crystal & system & theory & binding energy (positive if they attract) (Ca_La(0) + F_O(+1) → Ca_La–F_O(+1)) [eV] & binding energy (positive if they attract) (Ca_La(-1) + F_O(+1) → Ca_La–F_O(0)) [eV] \\
\hline
rhombohedral lanthanum aluminum oxide & La-site Ca neighboring O-site F & PBE0 & 0.16 & 0.28 \\